Computed values

yttrium iron boride (YFe₂B₂) (space group I4/mmm), (100)-oriented surface, d_slab = 7.2 Å by PET-OMat-S (machine-learned potential) => surface formation energy 2.32 J/m²
(11-20) ordered In₀.₅Ga₀.₂₅Al₀.₂₅N surface (space group R3m), d_slab = 6.7 Å by GGA-PBEsol => surface formation energy 1.47 J/m²
(110) full-Heusler Co₂ZrGa surface, d_slab = 6.3 Å by GGA-PBEsol => surface formation energy 1.99 J/m²
(11-20) Hf₂NP surface (space group R-3m), d_slab = 6.8 Å by PET-OMat-S (machine-learned potential) => surface formation energy 1.61 J/m²
V-Pt-Ni compound VPtNi (space group Imm2), (010)-oriented surface, d_slab = 3.7 Å by GGA-PBE => surface formation energy 2.66 J/m²
scandium gallium zinc oxide (ScGaZnO₄) (space group R3m), (11-20)-oriented surface, d_slab = 8.2 Å by MACE-MPA-0 (machine-learned potential) => surface formation energy 1.02 J/m²
hafnium titanium nitride (HfTi₂N₃) (space group Immm), (001)-oriented surface, d_slab = 18.5 Å by DFT-LDA (remark: doubtful: it includes the strain energy of another functional's geometry) => surface formation energy 3.05 J/m²
(010) Ga₂AlPAs₂ surface (space group Imm2), d_slab = 17.8 Å by PBEsol+D3 => surface formation energy 0.85 J/m²
(001) rock-salt aluminium nitride surface, d_slab = 14.2 Å by GGA-PBEsol => surface formation energy 1.58 J/m²
Ni-Fe compound NiFe (space group R-3m), (10-10)-oriented surface, d_slab = 5.0 Å by GGA-PBEsol => surface formation energy 2.63 J/m²
cobalt hafnium silicide (Co₂HfSi₂) (space group I4/mmm), (100)-oriented surface, d_slab = 9.3 Å by GGA-PBE => surface formation energy 2.56 J/m²
cerium iridium silicide (CeIr₂Si₂) (space group I4/mmm), (100)-oriented surface, d_slab = 8.1 Å by GGA-PBEsol => surface formation energy 2.14 J/m²
titanium vanadium oxide (TiVO₄) (space group Cmmm), (100)-oriented surface, d_slab = 6.5 Å by GGA-PBE => surface formation energy 0.16 J/m²
(110) ordered Sn₀.₅Si₀.₅O₂ surface (space group C222₁), d_slab = 15.8 Å by revPBE+D3(BJ) (remark: doubtful: it includes the strain energy of another functional's geometry) => surface formation energy 0.64 J/m²
magnesium sulfide (MgS₂) (space group R-3m), (11-20)-oriented surface, d_slab = 7.9 Å by rVV10 (remark: doubtful: it includes the strain energy of another functional's geometry) => surface formation energy 0.73 J/m²
PbCdSeTe (space group R3m), (11-20) surface, 4.2 Å film by DFT-LDA => surface formation energy 0.29 J/m²
(10-10) wurtzite indium monoantimonide surface, d_slab = 8.0 Å by r²SCAN => surface formation energy 0.37 J/m²
rutile-type ZrO2 (space group P42/mnm), (001) surface, 4.8 Å film by GGA-PBEsol => surface formation energy 2.17 J/m² [measured: ZrO2 (monoclinic, P21/c): mean surface energy 3.4 J/m² (surface enthalpy, anhydrous surface, averaged over facets, calorimetry on nanoparticles)]
Mo-Ni compound MoNi₄ (space group I4/m), (110)-oriented surface, d_slab = 8.1 Å by PET-OMat-S (machine-learned potential) => surface formation energy 2.56 J/m²
alpha-cristobalite GeO2 (space group P41212), (100) surface, 9.9 Å film by GGA-PBE (remark: doubtful: it includes the strain energy of another functional's geometry) => surface formation energy 0.49 J/m²
niobium molybdenum arsenide (NbMoAs₄) (space group C2/m), (100)-oriented surface, d_slab = 8.4 Å by GGA-PBEsol (remark: doubtful: it includes the strain energy of another functional's geometry) => surface formation energy 0.64 J/m²
(11-20) HfNbCN surface (space group R3m), d_slab = 4.8 Å by GGA-PBE => surface formation energy 2.94 J/m²
(100) MoGeSi surface (space group Cmmm), d_slab = 4.6 Å by GGA-PBE => surface formation energy 1.76 J/m²
indium metal (In) (space group Im-3m), (001)-oriented surface, d_slab = 9.5 Å by PET-MAD-S 1.6 (machine-learned potential) => surface formation energy 0.46 J/m² [measured: In (I4/mmm): mean surface energy 0.63 J/m² (generally measured just below melting point)]